DFT results

| Formula | Space group | System | measured | Theory | Result |
|---|---|---|---|---|---|
| ε-niobium nitride | P63/mmc, #194 | - | NbN (phase not stated): band gap = 0 eV (a metal, no gap) | r2SCAN | calculated bandgap 0.0 eV |
| Mg6SeS5 | C2/m, #12 | - | - | HSE06 | calculated smallest direct gap 3.62 eV; calculated SOC-corrected band gap 3.47 eV |
| ordered Sc0.25Al0.75N | Pmn21, #31 | - | - | PBEsol | incompressibility 183 GPa |
| ErCuO2 | P63/mmc, #194 | - | - | r2SCAN+U | incompressibility 134 GPa |
| MgMnSn | Pnma, #62 | - | - | r2SCAN | incompressibility 57 GPa |
| BaPr5P4 | R-3m, #166 | - | - | r2SCAN+rVV10 | wavenumber of the softest optical phonon -18 cm⁻¹; highest zone-centre vibrational wavenumber excluding the longitudinal-optical (LO) shift 293 cm⁻¹ |
| GeSbTe | P3m1 | temperature: 300, bands: hse06, carriers: electrons, doping: 19 | - | AMSET without the carriers' screening of phonons (r2SCAN's bands fitted to HSE06's, with spin-orbit coupling) | AMSET-predicted Seebeck coefficient α at 300 K for 10¹⁹ cm⁻³ electron doping -202 μV K⁻¹; maximum n-type power factor along the best axis at 300 K (AMSET) 78.3 μW/(cm K²); AMSET n-type PF_best/PF_worst at 300 K and the optimal doping for the best axis 1.3 |
| CuS2 (copper disulfide) | R3m, #160 | - | - | rev-vdW-DF2 | formation energy 0.1 eV/atom |
| L12 AgAu3 (211) | Pm-3m, #221 | - | - | r2SCAN | specific surface energy 1.0 J/m² |
| CsFeF6 | Cmmm, #65 | - | - | r2SCAN+U | cell volume per atom 17 A^3/atom |
| MgGeTeO6 | P42nm | temperature: 300, grain: 20 | - | r2SCAN | c-axis phonon thermal conductivity κph at T = 300 K (Boltzmann transport equation, r²SCAN meta-GGA) 26.16 W m-1 K-1 |
| zircon-type yttrium orthovanadate | - | - | linear thermal expansion coefficient = 7.3 10⁻⁶/K | r2SCAN, quasi-harmonic to first order | r2SCAN-calculated average linear thermal expansivity at T = 300 K 3.5 ppm/°C; r2SCAN average linear TEC in the range 300–1000 K 4.6 ppm/°C; mode-averaged Grüneisen parameter at 300 K calculated with the r²SCAN functional 0.62; (∂P/∂T)_V at 300 K (r2SCAN) 1.43 MPa/K |